With LDA on r2SCAN+rVV10 geometries, we obtain for an M-phase (P21/c) ZrO2 (-111) film with 6 layers of metal ions and vacuum on both sides (bare, doped with 2 Y for Zr and 1 O vacancy per 44 Å² cell, dopants in the second cation layer) (remark: the same calculation in r2SCAN+rVV10 missed its lab check; includes a move of the O vacancy to the surface) an yttrium segregation energy with respect to the slab center (negative values favor segregation) of -0.598 eV per Y.